Simulation summary

Q: What does r2SCAN+rVV10 give for amorphous 86Ta₂O₅–14Bi₂O₃ (mol%) (remark: a learned potential made the glass)?
A: The density is 7.813 g/cm³, the Young's modulus is 86.8 GPa, the mean coordination of the cations is 5.71, the mean bond length is 2.015 Å and the formation energy is -2.87 eV/atom.

Q: What does r2SCAN give for amorphous 71TiO₂–29La₂O₃ (mol%) (remark: a learned potential made the glass)?
A: The static dielectric constant is 25.1.

Q: What does r2SCAN+rVV10 give for amorphous 70.1SiO₂–16.9Al₂O₃–13La₂O₃ (mol%) (remark: a learned potential made the glass)?
A: The density is 3.399 g/cm³, the Young's modulus is 76.1 GPa, the mean coordination of the cations is 4.63, the mean bond length is 1.925 Å and the formation energy is -3.20 eV/atom.

Task: estimate the r2SCAN with HSE06's shift result for amorphous 50ZnO–20WO₃–18SiO₂–12GeO₂ (mol%) (remark: a learned potential made the glass).
Answer: computed Tauc gap 4.39 eV and refractive index at 633 nm 1.832

Q: What does r2SCAN give for amorphous Ge34Se66 (remark: a learned potential made the glass)?
A: The static dielectric constant is 8.95.

Task: estimate the r2SCAN with HSE06's shift result for amorphous B50Al29Y21 oxide (remark: a learned potential made the glass).
Answer: computed Tauc gap 6.58 eV and refractive index at 633 nm 1.668

Q: What does r2SCAN with HSE06's shift give for amorphous Si83C12N5 at 2.417 g/cm³ (remark: a learned potential made the glass; this method failed a lab check: refractive index)?
A: The refractive index at 633 nm is 3.896.

Task: estimate the r2SCAN+rVV10 result for a-C₈₉H₁₁ (3.221 g/cm3) (remark: a learned potential made the glass).
Answer: Young's modulus 825 GPa, mean coordination 3.86, mean bond length 1.519 Å, formation energy 0.541 eV/atom and pressure 23 GPa